Task: estimate the vdW-DF3-opt1 result for the (110) surface of ScZrRuAg (P4mm) (9.0 Å film).
Answer: density of states within about 0.2 eV of the Fermi energy 0.727 states/eV per atom

Q: What does r²SCAN give for BaAu2 (#141)?
A: The density of states within about 0.2 eV of the Fermi energy is 0.373 states/eV per atom.

Q: What does DFT-LDA give for a film, in (110) orientation, of MgYAuAg (~7 Å thick)?
A: The density of states within about 0.2 eV of the Fermi energy is 0.608 states/eV per atom.

Task: estimate the HSE result for the (101) surface of TiRu5Si4 (P4/mmm) (5.8 Å film).
Answer: density of states within about 0.2 eV of the Fermi energy 0.403 states/eV per atom

Q: What does PBEsol+D3(BJ) give for the (11-20) facet of CuZnTe2 (#156) (t_film = 4.1 Å)?
A: The density of states within about 0.2 eV of the Fermi energy is 0.512 states/eV per atom.

Q: What does r2SCAN+rVV10 give for the (100) facet of Ni3Al2 (#43) (t_film = 4.2 Å)?
A: The density of states within about 0.2 eV of the Fermi energy is 0.879 states/eV per atom.

Task: estimate the HSE result for the (110) facet of Co2Pt3 (#139) (t_film = 7.6 Å).
Answer: density of states within about 0.2 eV of the Fermi energy 0.310 states/eV per atom, near-E_F spin polarization -17.81 % and maximum site-projected spin moment 2.561 μ_B

Q: What does GGA-PBEsol give for the (010) facet of Sc3GeTe2 (#15) (t_film = 12.0 Å)?
A: The density of states within about 0.2 eV of the Fermi energy is 0.657 states/eV per atom.

Task: estimate the r2SCAN+SOC result for the (10-10) surface of Ti3Mo3Al2 (R32) (10.2 Å film).
Answer: density of states within about 0.2 eV of the Fermi energy 0.961 states/eV per atom

Q: What does HSE give for MgHfNiZn (#216)?
A: The density of states within about 0.2 eV of the Fermi energy is 0.408 states/eV per atom and the average Fermi velocity is 5.148 10⁵ m/s.

Q: What does r2SCAN+SOC give for the (100) surface of Sr2SnSb2 (P4/mbm) (8.2 Å film)?
A: The density of states within about 0.2 eV of the Fermi energy is 0.529 states/eV per atom.

Q: What does BLYP give for the (100) surface of La4InTe3 (I4/mmm) (16.0 Å film)?
A: The density of states within about 0.2 eV of the Fermi energy is 0.491 states/eV per atom.

Task: estimate the r2SCAN+SOC result for the (11-20) facet of LaAuGe (#187) (t_film = 6.6 Å).
Answer: density of states within about 0.2 eV of the Fermi energy 0.527 states/eV per atom

Task: estimate the r²SCAN result for Pt4PdNi5 (#123).
Answer: density of states within about 0.2 eV of the Fermi energy 1.041 states/eV per atom, near-E_F spin polarization -66.42 % and maximum site-projected spin moment 0.953 μ_B

Q: What does DFT-LDA give for the (101) facet of Hf5N4 (#87) (t_film = 11.5 Å)?
A: The density of states within about 0.2 eV of the Fermi energy is 0.474 states/eV per atom.

Task: estimate the r²SCAN result for the (001) facet of PdNi2P (#63) (t_film = 6.5 Å).
Answer: density of states within about 0.2 eV of the Fermi energy 0.516 states/eV per atom

Q: What does r²SCAN give for a (110) film of Mg3Zn2In (about 9 Å thick (on the ordered crystal's own axes), with Li for the outermost Mg)?
A: The density of states within about 0.2 eV of the Fermi energy is 0.339 states/eV per atom.

Q: What does HSE give for the (010) facet of Pt6Cu5Al (#65) (t_film = 17.6 Å)?
A: The density of states within about 0.2 eV of the Fermi energy is 0.300 states/eV per atom.

Task: estimate the DFT-LDA result for a film, in (010) orientation, of Ce2Ru2Al (~10 Å thick).
Answer: density of states within about 0.2 eV of the Fermi energy 2.692 states/eV per atom

Task: estimate the GGA-PBEsol result for Sc3Ir2Zn (#123) (remark: doubtful).
Answer: density of states within about 0.2 eV of the Fermi energy 0.339 states/eV per atom

Q: What does GGA-PBEsol give for Y3PtIn3Sn2 (#189)?
A: The density of states within about 0.2 eV of the Fermi energy is 0.589 states/eV per atom, the G_VRH is 31.74 GPa, the VRH Young's modulus is 83.29 GPa, the C11 is 101.5 GPa, the C12 is 64.81 GPa and the C13 is 49.94 GPa.

Task: estimate the HISS result for MgFeRhPt (#216).
Answer: density of states within about 0.2 eV of the Fermi energy 0.136 states/eV per atom, near-E_F spin polarization 96.26 % and maximum site-projected spin moment 3.815 μ_B

Task: estimate the HISS result for V8Mo (#139).
Answer: density of states within about 0.2 eV of the Fermi energy 1.079 states/eV per atom

Q: What does HISS give for Sr2Cu2Zn (#71)?
A: The density of states within about 0.2 eV of the Fermi energy is 0.427 states/eV per atom.

Task: estimate the DFT-LDA result for IrPdGe2 (Pmn21).
Answer: density of states within about 0.2 eV of the Fermi energy 0.192 states/eV per atom

Q: What does r²SCAN give for Pt5In (Cmmm)?
A: The density of states within about 0.2 eV of the Fermi energy is 0.882 states/eV per atom.

Q: What does GGA-PBEsol give for a (100) film of Co3Si (about 8 Å thick)?
A: The density of states within about 0.2 eV of the Fermi energy is 1.176 states/eV per atom, the near-E_F spin polarization is -56.10 % and the maximum site-projected spin moment is 1.340 μ_B.

Q: What does HSE give for a film, in (11-20) orientation, of Ge4C (approximately 7 Å thick, {110} in cubic notation, with tin replacing the outermost germanium) (remark: doubtful)?
A: The density of states within about 0.2 eV of the Fermi energy is 0.244 states/eV per atom.

Task: estimate the SOGGA result for the (10-11) surface of Ca3Sn (P63/mmc) (8.2 Å film).
Answer: density of states within about 0.2 eV of the Fermi energy 1.017 states/eV per atom

Q: What does GGA-PBEsol give for the (100) surface of SrMg2Ag4 (I4/mmm) (10.7 Å film) (remark: doubtful)?
A: The density of states within about 0.2 eV of the Fermi energy is 0.446 states/eV per atom.

Task: estimate the GGA-PBEsol result for the (001) facet of CaZn3Ge2 (#12) (t_film = 13.5 Å).
Answer: density of states within about 0.2 eV of the Fermi energy 0.279 states/eV per atom

Q: What does GGA-PBEsol give for the (110) facet of Ir5CuAl4 (#123) (t_film = 8.4 Å)?
A: The density of states within about 0.2 eV of the Fermi energy is 0.661 states/eV per atom.